Simulation summary

Task: estimate the r2SCAN result for the (100) surface of NaBiS2 [Fdd2] (9.9 Å film) (remark: doubtful: it includes the strain energy of another functional's geometry).
Answer: E_surf 0.59 J m⁻²

Q: What does PBE give for the (111) surface of L12 PtFe3 [Pm-3m] (4.3 Å film)?
A: The E_surf is 1.89 J m⁻².